Calculations on Sb on the As site in chalcopyrite zinc silicon diarsenide (1 out of 16) with PET-OMAD-S (machine-learned potential) yield a substitution energy of 0.6 eV.
Calculations on the (001) surface of NaCrF6 [Fm-3m] (4.1 Å film) with LDA yield an ionization potential of 7.4 eV.
Calculations on Al substituting for Si (5-fold site) in Mg5Si3 [Fmmm] (1 in 12) with r²SCAN yield a lattice constant a of 9.539 Å, a lattice constant b of 9.628 Å, a lattice constant c of 13.57 Å, a mean distance from the doped site to its nearest neighbour of 2.395 Å and a change in volume per atom of 0.790 %.
Calculations on Zn on the Ni site in Rh₇Ni [Fm3̄m] (1 out of 4) with PBEsol+DMFT yield a largest lasting moment of a d shell in the paramagnet of 0.398 μB and a largest instantaneous moment of a d shell of 1.318 μB.